Computed values

* B1 MgO with 4 substitutional Ba on the Mg sublattice per 16-formula-unit supercell, single quasirandom supercell with P1 symmetry at zero stress, pseudocubic axes a, b, c from shortest to longest: DFT-LDA (remark: not checked against measurements; the rock-salt cell is probably only metastable; the rock-salt cell is partly reconstructed) maximum deviation from 90° of the angles between lattice vectors 5.2 deg